Computed values

stishovite (silica), (100) surface plane, 10.6 Å slab | r2SCAN | surface energy 1.33 J/m² [expt.: SiO2 (amorphous): mean surface energy 0.26 J/m² (296 K, total surface energy, anhydrous, heat of solution)]
La$_{2}$Sb(100) slab in I4/mmm, 4.7 Å slab | revPBE (remark: doubtful: it includes the strain energy of another functional's geometry) | surface energy 0.81 J/m²
Fe2CoNi in Pmmm, (110) surface, 6.1 Å film | PBEsol | surface energy 2.51 J/m²
MgCd4Se5 in I-4m2, (100) surface, 8.6 Å film | MACE-MPA-0 (machine-learned potential) | surface energy 0.29 J/m²
anti-Ruddlesden-Popper Sr4Sb2O in I4/mmm, (100) surface, 4.9 Å film | PBEsol | surface energy 0.64 J/m²
Au2AgSn in P-6m2, (11-20) surface, 4.2 Å film | PET-OMat-S (machine-learned potential) | surface energy 0.59 J/m²
CoFe(010) slab in Cmmm, 8.0 Å slab | EAM (force field) | surface energy 1.78 J/m²
AsGa$_{2}$InSb$_{2}$(11$\bar{2}$0) slab in P3m1, 8.6 Å slab | PBE+D3(BJ) (remark: doubtful: it includes the strain energy of another functional's geometry) | surface energy 0.64 J/m²
hafnium silicate (HfSiO$_{4}$) in Cmmm, (010) surface plane, 9.7 Å slab | LDA | surface energy 1.76 J/m²
AlAs$_{3}$In$_{2}$(010) slab in Imm2, 6.3 Å slab | LDA (remark: doubtful: it includes the strain energy of another functional's geometry) | surface energy 0.73 J/m²
MoW$_{6}$(11$\bar{2}$0) slab in R$\bar{3}$, 11.9 Å slab | PW91 (remark: doubtful: it includes the strain energy of another functional's geometry) | surface energy 3.67 J/m²
GeNiPtSi(010) slab in P2$_{1}$/m, 5.3 Å slab | r²SCAN+rVV10 | surface energy 1.81 J/m²